Al₇BN₈ in Cm, Ru dopant on an Al site (Ru_{Al}), ordered alloy, Wyckoff position 4b, coordinated by 4 N at an average distance of 1.90 Å | G₀W₀@r2SCAN + r2SCAN relaxation energies (remark: less sure for a partly filled d or f shell; the host's gap may be too narrow; not converged with the cell's size; not checked against measurements) | transition level above valence band (+2/+1) 1.76 eV | transition level above valence band (+1/0) 2.71 eV